According to transition-state theory on rev-vdW-DF2//r²SCAN+rVV10, the reaction C4H10O3P* + H2 → BuPO3H2 + H* at a full inhibitor layer of butylphosphonic acid (bound by BuPO3H2 → PC4H10O3* + ½ H2; 5.4 per nm²) on bare W(110) slab (surface cell area 1.48 nm², p = 10 Pa) (remark: r2SCAN+rVV10 missed its lab check on layers' densities and losses) has an Arrhenius activation energy referenced to the adsorbed state at 250 °C of 1.36 eV, a log10 k_fwd (k_fwd in s⁻¹, adsorbed reactant) at 250 °C of 0.0, a log10 of the rate constant of the reverse reaction in s⁻¹ at 250 °C of 9.5, an EA (Arrhenius) for volatile product desorption at 250 °C of 1.49 eV, a log10(k_des/s⁻¹) of the gaseous product at 250 °C of 7.9 and a log10 of the probability of reaction per gas-surface collision at 250 °C of -18.3.
According to transition-state theory on r²SCAN+rVV10, the reaction HfCl4 → HfCl3* + Cl* at a full inhibitor layer of acetic acid (bound by AcOH + OH* → C2H3O2* + H2O; 6.7 per nm²) on amorphous HfO2 with 6.7 OH per nm² (1.19 nm² cell, gas at 10 Pa) (remark: not checked against measurements; from a constrained structure, not a true saddle; one patch of a glass that a learned potential made; other bonds change too; with estimated vibrations) has an Arrhenius activation energy referenced to the adsorbed state at 250 °C of 4.21 eV, a log10 of the prefactor of the reaction from the adsorbed state in s⁻¹ at 250 °C of 13.1, a log10 k_fwd (k_fwd in s⁻¹, adsorbed reactant) at 250 °C of -27.4 and a log10 of the probability of reaction per gas-surface collision at 250 °C of -31.9.
According to transition-state theory on optB88-vdW//r²SCAN+rVV10, the reaction [C4H9O3P]H* + HfCl4 → [C4H9O3P]HfCl3* + HCl at a full inhibitor layer of butylphosphonic acid (bound by BuPO3H2 → PC4H10O3* + H*; 3.8 per nm²) on bare TiSi2(001) in the C54 phase (surface cell area 1.57 nm², p = 10 Pa) (remark: not checked against measurements; the slab has a lower form; with estimated vibrations) has an Arrhenius activation energy referenced to the adsorbed state at 250 °C of 0.61 eV, a log10 k_fwd (k_fwd in s⁻¹, adsorbed reactant) at 250 °C of 7.2 and a log10 of the probability of reaction per gas-surface collision at 250 °C of 0.0.
At the transition-state theory on rev-vdW-DF2//r²SCAN+rVV10 level, the reaction O-H* + MoCl5 → O-MoCl4* + HCl at a full inhibitor layer of trimethoxy(phenyl)silane (bound by SiPh(OMe)3 + H* → SiC8H11O2* + CH4O; 2.1 per nm²), less one molecule per cell, on amorphous SiO2 with 4.1×10¹⁴ OH/cm² (surface cell area 1.45 nm², p = 10 Pa) (remark: not checked against measurements; one patch of a glass that a learned potential made; the reference layer relaxed to a lower form; the slab has a lower form; with estimated vibrations) shows an Arrhenius activation energy referenced to the adsorbed state at 400 °C of 1.17 eV, a log10 k_fwd (k_fwd in s⁻¹, adsorbed reactant) at 400 °C of 4.4, a log10 of the rate constant of the reverse reaction in s⁻¹ at 400 °C of 5.4, an EA (Arrhenius) for volatile product desorption at 400 °C of 0.21 eV, a log10(k_des/s⁻¹) of the gaseous product at 400 °C of 12.7 and a log10 of the probability of reaction per gas-surface collision at 400 °C of -5.8.
According to transition-state theory on optB88-vdW//r²SCAN+rVV10, the reaction Mo(CO)6 → Mo(CO)5* + CO on amorphous Ta2O5 with 4.7×10¹⁴ OH/cm² (surface cell area 1.27 nm², p = 10 Pa) (remark: r2SCAN+rVV10 missed its lab check on sticking probabilities; one patch of a glass that a learned potential made; the slab has a lower form) has an Arrhenius activation energy referenced to the adsorbed state at 250 °C of 1.24 eV, a log10 k_fwd (k_fwd in s⁻¹, adsorbed reactant) at 250 °C of 1.1, a log10 of the rate constant of the reverse reaction in s⁻¹ at 250 °C of 7.0 and a log10 of the probability of reaction per gas-surface collision at 250 °C of -8.5.
According to transition-state theory on r²SCAN+rVV10, the reaction O-H* + MoOF4 → O-MoOF3* + HF at a full inhibitor layer of bis(dimethylamino)dimethylsilane (bound by SiMe2(NMe2)2 + H* → SiC4H12N* + C2H7N; 1.8 per nm²) on amorphous Al2O3 with 7.2×10¹⁴ OH/cm² (surface cell area 1.11 nm², p = 10 Pa) (remark: not checked against measurements; a higher saddle may lie on the way; one patch of a glass that a learned potential made; the slab has a lower form; with estimated vibrations) has an Arrhenius activation energy referenced to the adsorbed state at 400 °C of 0.48 eV, a log10 of the prefactor of the reaction from the adsorbed state in s⁻¹ at 400 °C of 13.2, a log10 k_fwd (k_fwd in s⁻¹, adsorbed reactant) at 400 °C of 9.7, a log10 of the rate constant of the reverse reaction in s⁻¹ at 400 °C of 10.5 and a log10 of the probability of reaction per gas-surface collision at 400 °C of 0.0.
According to transition-state theory on rev-vdW-DF2//r²SCAN+rVV10, the reaction [C2H5O]* + MoO2Cl2 → Cl* + [C2H5O]MoO2Cl* at a full inhibitor layer of ethanol (bound by EtOH → C2H5O* + ½ H2; 5.4 per nm²), less one molecule per cell, on bare Co(0001) slab (surface cell area 1.47 nm², p = 10 Pa) (remark: not checked against measurements; a lower path may exist; from a constrained structure, not a true saddle; the reference layer relaxed to a lower form; the top may be a constrained point on the way into the layer; with estimated vibrations) has an Arrhenius activation energy referenced to the adsorbed state at 400 °C of 1.81 eV, a log10 k_fwd (k_fwd in s⁻¹, adsorbed reactant) at 400 °C of 0.0, a log10 of the rate constant of the reverse reaction in s⁻¹ at 400 °C of -3.9 and a log10 of the probability of reaction per gas-surface collision at 400 °C of -3.9.
According to transition-state theory on ωB97M-V//r²SCAN+rVV10, the reaction BuNH2 → C4H11N* (in which the surface's N-Si bond parts; BuNH2 = butylamine) on a-Si3N4 with an areal density of 4.3 per nm² for NH2 and 4.3 per nm² for NH (surface cell area 1.16 nm², p = 10 Pa) (remark: r2SCAN+rVV10 missed its lab check on sticking probabilities; its edge-sharing tetrahedra may be unusually reactive; one patch of a glass that a learned potential made; the slab has a lower form) has an Arrhenius activation energy referenced to the adsorbed state at 250 °C of 1.01 eV, a log10 k_fwd (k_fwd in s⁻¹, adsorbed reactant) at 250 °C of 3.4 and a log10 of forward reaction events per site per second at 250 °C, disregarding the reverse reaction of -3.1.
At the transition-state theory on r²SCAN+rVV10 level, the reaction MoCl5 → MoCl4* + Cl* at a full inhibitor layer of pentanenitrile (bound by BuCN → C5H8N* + ½ H2; 2.6 per nm²), less one molecule per cell, on bare Mo(110) slab (surface cell area 1.54 nm², p = 10 Pa) (remark: not checked against measurements; with estimated vibrations) shows an Arrhenius activation energy referenced to the adsorbed state at 400 °C of 0.22 eV, a log10 of the prefactor of the reaction from the adsorbed state in s⁻¹ at 400 °C of 13.2, a log10 k_fwd (k_fwd in s⁻¹, adsorbed reactant) at 400 °C of 11.6, a log10 of the rate constant of the reverse reaction in s⁻¹ at 400 °C of 11.1 and a log10 of forward reaction events per site per second at 400 °C, disregarding the reverse reaction of 4.1.
At the transition-state theory on ωB97M-V//r²SCAN+rVV10 level, the reaction O-H* + HfCl4 → O-HfCl3* + HCl at a full inhibitor layer of acetic acid (bound by AcOH + OH* → C2H3O2* + H2O; 4.1 per nm²), less one molecule per cell, on amorphous TiO2 with 4.1×10¹⁴ OH/cm² (surface cell area 1.46 nm², p = 10 Pa) (remark: not checked against measurements; one patch of a glass that a learned potential made; with estimated vibrations) shows an Arrhenius activation energy referenced to the adsorbed state at 250 °C of 0.68 eV, a log10 k_fwd (k_fwd in s⁻¹, adsorbed reactant) at 250 °C of 6.5, a log10 of the rate constant of the reverse reaction in s⁻¹ at 250 °C of 11.2, an EA (Arrhenius) for volatile product desorption at 250 °C of 0.30 eV, a log10(k_des/s⁻¹) of the gaseous product at 250 °C of 12.9 and a log10 of the probability of reaction per gas-surface collision at 250 °C of 0.0.
According to transition-state theory on optB88-vdW//r²SCAN+rVV10, the reaction HfCl4 → HfCl3* + Cl* at a full inhibitor layer of hexafluoroacetylacetone (enol) (bound by Hhfac → C5HO2F6* + ½ H2; 2.7 per nm²), less one molecule per cell, on bare Cu(111) slab (surface cell area 1.48 nm², p = 10 Pa) (remark: not checked against measurements; the inhibitors move aside, over an unknown barrier; with estimated vibrations) has an Arrhenius activation energy referenced to the adsorbed state at 250 °C of 0.30 eV, a log10 k_fwd (k_fwd in s⁻¹, adsorbed reactant) at 250 °C of 10.2, a log10 of the rate constant of the reverse reaction in s⁻¹ at 250 °C of 11.3 and a log10 of forward reaction events per site per second at 250 °C, disregarding the reverse reaction of 4.1.
At the transition-state theory on r²SCAN+rVV10 level, the reaction [C5H7O2]* + Zr(NMe2)4 → NMe2* + [C5H7O2]Zr(NMe2)3* (Zr(NMe2)4 = tetrakis(dimethylamido)zirconium) at a full inhibitor layer of acetylacetone (enol) (bound by Hacac → C5H7O2* + ½ H2; 3.4 per nm²) on pristine TiN(100) (surface cell area 1.78 nm², p = 10 Pa) (remark: not checked against measurements; from a constrained structure, not a true saddle; its electronic state is in doubt; with estimated vibrations) shows an Arrhenius activation energy referenced to the adsorbed state at 250 °C of 3.78 eV, a log10 of the prefactor of the reaction from the adsorbed state in s⁻¹ at 250 °C of 7.4 and a log10 k_fwd (k_fwd in s⁻¹, adsorbed reactant) at 250 °C of -29.0.
At the transition-state theory on HSE06-D3(BJ)//r²SCAN+rVV10 level, the reaction O-H* + MoCl5 → O-MoCl4* + HCl on amorphous WO3 with 4.1 OH per nm² (a model of tungsten's native oxide) (1.46 nm² cell, gas at 10 Pa) (remark: r2SCAN+rVV10 missed its lab check on sticking probabilities; a lower path may exist; one patch of a glass that a learned potential made) shows an Arrhenius activation energy referenced to the adsorbed state at 250 °C of 1.18 eV, a log10 k_fwd (k_fwd in s⁻¹, adsorbed reactant) at 250 °C of 2.4, a log10 of the rate constant of the reverse reaction in s⁻¹ at 250 °C of 11.9 and a log10 of the probability of reaction per gas-surface collision at 250 °C of -3.0.
According to transition-state theory on r²SCAN+rVV10, the reaction MoO2Cl2 → MoO2Cl* + Cl* on bare cubic TaN(100), distorted (surface cell area 1.54 nm², p = 10 Pa) (remark: this method missed its lab check on sticking probabilities; a higher saddle may lie on the way; a structure isn't fully relaxed; the ideal slab's distortion is peculiar to this cell; the saddle may be that of another motion) has an Arrhenius activation energy referenced to the adsorbed state at 250 °C of 0.83 eV, a log10 of the prefactor of the reaction from the adsorbed state in s⁻¹ at 250 °C of 12.7, a log10 k_fwd (k_fwd in s⁻¹, adsorbed reactant) at 250 °C of 4.7 and a log10 of forward reaction events per site per second at 250 °C, disregarding the reverse reaction of 4.1.